First-principles data

bare Ru(0001), reaction CCTBA → C12H9Co2O6* + H* (by C-H scission; CCTBA = dicobalt hexacarbonyl tert-butylacetylene) at a full inhibitor layer of aniline (bound by aniline → C6H6N* + ½ H2; 1.9 per nm²), less one molecule per cell,, 1.57 nm² cell
functional: r2SCAN+rVV10
remark: not checked against measurements
transition-state energy relative to the separated reactants: -7.43 eV
transition-state energy relative to the adsorbed state: 0.11 eV
transition-state energy difference between the inhibited and uninhibited surfaces (inhibited − uninhibited, each at its best site): -0.40 eV
energy of the adsorbed products relative to the separated reactants: -8.15 eV

methylated amorphous SiO2 with 2.8 × 10¹⁴ Si-CH3/cm² and 1.4 × 10¹⁴ OH/cm² (SiOCH model), reaction O-H* + Mn(EtCp)2 → O-Mn(EtCp)* + EtCpH (Mn(EtCp)2 = bis(ethylcyclopentadienyl)manganese), in-plane cell area 1.45 nm²
functional: ωB97M-V//r2SCAN+rVV10
remark: r2SCAN+rVV10 missed its lab check on barriers; one patch of a glass that a learned potential made; the gas's spin state is unsure; the slab may have a lower form
transition-state energy relative to the separated reactants: -0.57 eV

molybdenum (110) surface with an ordered (2×1) oxygen adlayer in three-fold hollows at half-monolayer coverage, reaction Ru(tmm)(CO)3 → C7H5O3Ru* + H* (by C-H scission, on the surface's metal atoms; Ru(tmm)(CO)3 = tricarbonyl(trimethylenemethane)ruthenium), in-plane cell area 1.12 nm²
functional: RPBE//r2SCAN+rVV10
remark: not checked against measurements
energy of the adsorbed products relative to the separated reactants: 1.20 eV

Al2O3 (amorphous, 7.2 surface F per nm²), reaction Ru(tmm)(CO)3 → Ru(tmm)(CO)2* + CO (Ru(tmm)(CO)3 = tricarbonyl(trimethylenemethane)ruthenium) at a full inhibitor layer of aniline (bound by aniline → aniline*; 0.9 per nm²), at a gas pressure of 10 Pa, in a 1.11 nm² simulation cell
functional: transition-state theory on r2SCAN+rVV10
remark: not checked against measurements; an unconfirmed saddle; one patch of a glass that a learned potential made; the slab has a lower form; with estimated vibrations
common logarithm of the net per-site reaction rate in s⁻¹ at 150 °C, competition from other reactions ignored: -14.9
common logarithm of the net per-site reaction rate in s⁻¹ at 250 °C, competition from other reactions ignored: -12.2
common logarithm of the net per-site reaction rate in s⁻¹ at 350 °C, competition from other reactions ignored: -10.4

dimerized (100) face of Si0.5Ge0.5 (2×1 reconstruction, every dimer atom singly H-terminated), reaction MoCl5 → MoCl5* (in which the surface's Si-Ge bond parts), in-plane cell area 1.22 nm²
functional: HSE06-D3(BJ)//r2SCAN+rVV10
remark: not checked against measurements; one random arrangement of the alloy; other bonds change too
energy of the adsorbed products relative to the separated reactants: -0.99 eV

non-crystalline HfO2 with 6.7 surface OH groups per square nanometer, tetrakis(dimethylamido)hafnium adsorbed on a full inhibitor layer of (3-aminopropyl)triethoxysilane (bound by APTES + H* → SiC7H18NO2* + C2H6O; 1.7 per nm²), in-plane cell area 1.19 nm²
functional: transition-state theory on HSE06-D3(BJ)//r2SCAN+rVV10
remark: not checked against measurements; one patch of a glass that a learned potential made; with estimated vibrations
k_B T² d ln k_des/dT for molecular desorption at 250 °C: 0.85 eV
log10 k_des (k_des in s⁻¹) for desorption of the intact molecule at 150 °C: 8.9
log10 k_des (k_des in s⁻¹) for desorption of the intact molecule at 250 °C: 10.9
log10 k_des (k_des in s⁻¹) for desorption of the intact molecule at 350 °C: 12.2

β-Si3N4(0001) with 6.0 OH and 6.0 NH per nm², carrying the product of O-H* + Ru(PhEt)(Et-chd) → O-Ru(PhEt)(Et-chd·H)*, reaction Ru(PhEt)(Et-chd·H)* + H2 → Ru(Et-chd·H)(H2)* + PhEt (with further changes of bonds), at a gas pressure of 10 Pa, in a 1.50 nm² simulation cell
functional: transition-state theory on ωB97M-V//r2SCAN+rVV10
remark: not checked against measurements; a lower path may exist; from a constrained structure, not a true saddle; the ligand could probably leave far faster unaided; the slab has a lower form; with estimated vibrations
log10 of the forward rate constant from the adsorbed state (s⁻¹) at 250 °C: -0.5

hydroxylated rutile SnO2(110) with terminal and bridging OH at 4.7 and 4.7 per nm² respectively, reaction O-H* + MoO2Cl2 → O-MoO2Cl* + HCl, at a gas pressure of 10 Pa, in a 1.29 nm² simulation cell
functional: transition-state theory on optB88-vdW//r2SCAN+rVV10
remark: r2SCAN+rVV10 missed its lab check on sticking probabilities; sensitive to the slab's thickness
Arrhenius activation energy for reaction from the adsorbed state (250 °C): 0.61 eV
log10 of the forward rate constant from the adsorbed state (s⁻¹) at 250 °C: 7.5
log10 of the reverse rate constant in s⁻¹ at 250 °C: 9.6
log10 of the fraction of impinging molecules that react at 250 °C: -2.7

amorphous Si2N2O with 1.7 NH2, 3.4 OH and 3.4 NH per nm², reaction O-H* + MoOCl4 → O-MoCl4(OH)*, 1.18 nm² cell
functional: r2SCAN+rVV10
remark: this method missed its lab check on barriers; a lower path may exist; its edge-sharing tetrahedra may be unusually reactive; one patch of a glass that a learned potential made; the slab has a lower form
transition-state energy relative to the adsorbed state: 1.10 eV
transition-state energy relative to the separated reactants: -0.04 eV

clean (110) surface of tungsten, tris(cyclopentadienyl)lanthanum adsorbed on a full inhibitor layer of (dimethylamino)trimethylsilane (bound by SiMe3(NMe2) → SiC5H14N* + ½ H2; 2.0 per nm²), in-plane cell area 1.48 nm²
functional: r2SCAN+rVV10
remark: it binds more strongly between the inhibitors
shortest La–C distance between the molecule and an inhibitor (La in the molecule, C in the inhibitor): 3.03 Å
elevation of the precursor's La above the highest non-hydrogen atom of the undisturbed layer: 2.4 Å
net charge of the adsorbed molecule by Bader charge analysis: -0.03 e

hydroxylated monoclinic ZrO2(-111), with 4.5 bridging OH per nm², carrying the product of Ru(dmbd)(CO)3 → Ru(dmbd)(CO)2* + CO, reaction Ru(dmbd)(CO)2* + H2 → RuH(CO)2(dmbd·H)*, in-plane cell area 1.33 nm²
functional: r2SCAN+rVV10
remark: not checked against measurements; an unconfirmed saddle
transition-state energy relative to the adsorbed state: 1.36 eV
transition-state energy relative to the separated reactants: 1.16 eV

a-MoO3 with 4.1 OH/nm² (Mo native oxide model), reaction Ru(tmm)(CO)3 → Ru(tmm)(CO)2* + CO (Ru(tmm)(CO)3 = tricarbonyl(trimethylenemethane)ruthenium) at a full inhibitor layer of 3-hexyne (bound by hexyne + H* → C6H11*; 2.7 per nm²), in-plane cell area 1.46 nm²
functional: optB88-vdW//r2SCAN+rVV10
remark: not checked against measurements; an unconfirmed saddle; one patch of a glass that a learned potential made
transition-state energy difference between the inhibited and uninhibited surfaces (inhibited − uninhibited, each at its best site): 0.68 eV

clean (111) surface of copper, bis(ethylcyclopentadienyl)ruthenium adsorbed on a full inhibitor layer of imidazole (bound by imidazole → C3H3N2* + ½ H2; 6.1 per nm²), at a gas pressure of 10 Pa, in a 1.48 nm² simulation cell
functional: transition-state theory on optB88-vdW//r2SCAN+rVV10
remark: not checked against measurements; with estimated vibrations
log₁₀ of the equilibrium fractional surface coverage of the undissociated molecule at 250 °C, reactions excluded: -7.1

clean (100) surface of TiN, reaction [C5H7O2]* + Mo(C6H6)2 → [C5H7O2]Mo(C6H6)* + C6H6 at a full inhibitor layer of acetylacetone (enol) (bound by Hacac → C5H7O2* + ½ H2; 3.4 per nm²), less one molecule per cell,, at a gas pressure of 10 Pa, in a 1.78 nm² simulation cell
functional: transition-state theory on rev-vdW-DF2//r2SCAN+rVV10
remark: not checked against measurements; a structure isn't fully relaxed; the top may be a constrained point on the way into the layer; with estimated vibrations
log10 of the fraction of impinging molecules that react at 250 °C: -13.3

wurtzite CoO(0001) with 5.7 bridging OH per nm² (a model of native cobalt oxide), reaction O-[C3H9Si]* + HfCl4 → O-HfCl3* + [C3H9Si]Cl at a full inhibitor layer of (dimethylamino)trimethylsilane (bound by SiMe3(NMe2) + H* → SiC3H9* + C2H7N; 2.8 per nm²), less one molecule per cell,, at a gas pressure of 10 Pa, in a 1.40 nm² simulation cell
functional: transition-state theory on HSE06-D3(BJ)//r2SCAN+rVV10
remark: not checked against measurements; a higher saddle may lie on the way; from a constrained structure, not a true saddle; with estimated vibrations
common logarithm of the net per-site reaction rate in s⁻¹ at 150 °C, competition from other reactions ignored: -17.0
common logarithm of the net per-site reaction rate in s⁻¹ at 250 °C, competition from other reactions ignored: -11.2
common logarithm of the net per-site reaction rate in s⁻¹ at 350 °C, competition from other reactions ignored: -7.3

silicon (100) surface, 2×1 dimer reconstruction, with one hydrogen atom on each dimer atom, bis(cyclopentadienyl)nickel adsorbed, in-plane cell area 1.18 nm²
functional: transition-state theory on rev-vdW-DF2//r2SCAN+rVV10
remark: not checked against measurements
k_B T² d ln k_des/dT for molecular desorption at 250 °C: 0.37 eV
log10 k_des (k_des in s⁻¹) for desorption of the intact molecule at 150 °C: 11.6
log10 k_des (k_des in s⁻¹) for desorption of the intact molecule at 250 °C: 12.5
log10 k_des (k_des in s⁻¹) for desorption of the intact molecule at 350 °C: 13.0

disordered RuO2 on Ru(0001) with an OH density of 3.8 nm⁻² (ruthenium native-oxide model), reaction RuCpEt(CO)2 → Ru(C5H5)Et(CO)* + CO* (RuCpEt(CO)2 = dicarbonyl(cyclopentadienyl)(ethyl)ruthenium), at a gas pressure of 10 Pa, in a 1.57 nm² simulation cell
functional: transition-state theory on optB88-vdW//r2SCAN+rVV10
remark: r2SCAN+rVV10 missed its lab check on sticking probabilities; its electronic state is in doubt; one patch of a glass that a learned potential made; with estimated vibrations
log10 of the forward rate constant from the adsorbed state (s⁻¹) at 250 °C: 1.6

AlN(0001), with NH2 on three in four of the top Al atoms and NH3 on the rest, carrying the product of N-H* + Ru(cymene)(chd) → N-Ru(cymene)(chd·H)*, reaction Ru(cymene)(chd·H)* + H2 → Ru(chd·H)(H2)* + cymene (with the co-reactant's H-H bond parted), 1.00 nm² cell, gas at 10 Pa
functional: transition-state theory on HSE06-D3(BJ)//r2SCAN+rVV10
remark: not checked against measurements; a lower path may exist; crowded by its periodic images; the ligand could probably leave far faster unaided; the polar slab has an unscreened field; the precursor's own reaction is doubtful; the reference surface relaxed to a lower form
log10 of the reverse rate constant in s⁻¹ at 250 °C: 3.2
log10 of the fraction of impinging molecules that react at 250 °C: -0.3

bare NiAl(110), reaction [C4H9S]* + MoO2Cl2 → Cl* + [C4H9S]MoO2Cl at a full inhibitor layer of butanethiol (bound by BuSH → C4H9S* + ½ H2; 6.5 per nm²), 0.92 nm² cell, gas at 10 Pa
functional: transition-state theory on rev-vdW-DF2//r2SCAN+rVV10
remark: not checked against measurements; a lower path may exist; an inhibitor lifts off the surface, over an unknown barrier; from a constrained structure, not a true saddle; includes a rearrangement of the surface; the top may be a constrained point on the way into the layer; with estimated vibrations
log10 of the forward rate constant from the adsorbed state (s⁻¹) at 400 °C: -0.4
log10 of the fraction of impinging molecules that react at 400 °C: -13.8

clean (111) surface of platinum, reaction C2H3O2* + H2O → AcOH + OH* at a full inhibitor layer of acetic acid (bound by AcOH → C2H3O2* + ½ H2; 7.2 per nm²), at a gas pressure of 10 Pa, in a 1.67 nm² simulation cell
functional: transition-state theory on r2SCAN+rVV10
remark: this method missed its lab check on layers' densities and losses; a higher saddle may lie on the way; includes a rearrangement of the surface
Arrhenius activation energy for reaction from the adsorbed state (250 °C): 0.76 eV
log₁₀ of the Arrhenius prefactor for the surface reaction starting from the adsorbed state, in s⁻¹, at 250 °C: 12.1
log10 of the forward rate constant from the adsorbed state (s⁻¹) at 250 °C: 4.8

clean (100) surface of TiC, reaction Hf(NMe2)4 → Hf(NMe2)3* + NMe2* (Hf(NMe2)4 = tetrakis(dimethylamido)hafnium), in-plane cell area 1.21 nm²
functional: rev-vdW-DF2//r2SCAN+rVV10
remark: not checked against measurements
reaction energy from the separated reactants to the adsorbed products, with the surface annealed: -2.02 eV

clean (0001) surface of cobalt, reaction [C4H10O3P]* + HfCl4 → Cl* + [C4H10O3P]HfCl3* at a full inhibitor layer of butylphosphonic acid (bound by BuPO3H2 → PC4H10O3* + ½ H2; 5.4 per nm²), in-plane cell area 1.47 nm²
functional: optB88-vdW//r2SCAN+rVV10
remark: not checked against measurements
energy of the adsorbed products relative to the separated reactants: 1.01 eV

amorphous Ta2O5 with 4.7 OH per nm², carrying the product of O-H* + MoO2(acac)2 → O-MoO2(acac)* + Hacac, H2 adsorbed, 1.27 nm² cell
functional: transition-state theory on optB88-vdW//r2SCAN+rVV10
remark: not checked against measurements; one patch of a glass that a learned potential made; the precursor's own reaction is doubtful; the reference surface relaxed to a lower form; the slab has a lower form
k_B T² d ln k_des/dT for molecular desorption at 250 °C: 0.04 eV
log10 k_des (k_des in s⁻¹) for desorption of the intact molecule at 150 °C: 12.7
log10 k_des (k_des in s⁻¹) for desorption of the intact molecule at 250 °C: 12.8
log10 k_des (k_des in s⁻¹) for desorption of the intact molecule at 350 °C: 12.9
log10 k_des (k_des in s⁻¹) for desorption of the intact molecule at 450 °C: 12.9